DFT results

Within isotropic Eliashberg theory in r2SCAN, Ag<sub>5</sub>Ge [R32] is found to have an isotropic Eliashberg T<sub>c</sub> of 1.2 K.
Within isotropic Eliashberg theory in PBEsol, Re<sub>2</sub>AlSi [P4mm] is found to have an isotropic Eliashberg T<sub>c</sub> of 0.8 K.
Within isotropic Eliashberg theory in PBEsol, iridium dioxide [P4<sub>2</sub>/mnm] is found to have an isotropic Eliashberg T<sub>c</sub> of 0.0 K.
Within isotropic Eliashberg theory in PBEsol, ThSi2-type YSi2 [I41/amd] is found to have an isotropic Eliashberg T<sub>c</sub> of 4.8 K.